BaInVF₆ (space group P3m1), neutral interstitial copper, 27-atom host supercell by r2SCAN+D3(BJ)-ATM => total magnetic moment per cell 7 μ_B, maximum atom-resolved spin moment 1.893 μ_B
K₂AuCoO₄(010) surface (space group Amm2), 4.4 Å thick layer by PBEsol => net magnetization 0.25 Bohr magnetons per atom
Ca₃Ag₂(100) surface (space group P4/mbm), 16.0 Å thick layer by r2SCAN => mean nearest-neighbour distance 3.010 angstrom, extent of the slab's atomic coordinates along the surface normal 14.64 angstrom, minimum interatomic distance 2.777 angstrom
Ti₅Mo₃(110) surface (space group P4/mmm), 9.0 Å thick layer by HSE06 => E_vac − EF 4.60 eV